{"compound": "GaMgZn", "space_group": "I4mm, no. 107", "method": "MS0", "remark": "doubtful: it relaxed to a cell whose proportions differ from the given one's by over 8%", "cell volume per atom [Å3/atom]": 17.5}
{"compound": "AgGa₂Mg₆", "space_group": "P6̄2m, no. 189", "method": "SevenNet-l3i5 (machine-learned potential)", "cell volume per atom [Å3/atom]": 20.2}
{"compound": "Fe2NiB", "space_group": "I-4", "system": "-0.5% uniaxial strain along [001]", "method": "PET-OMat-S (machine-learned potential)", "cell volume per atom [Å3/atom]": 9.5}
{"compound": "Fe₃Ru₄Si", "space_group": "I4/mmm, no. 139", "method": "HISS", "cell volume per atom [Å3/atom]": 12.8}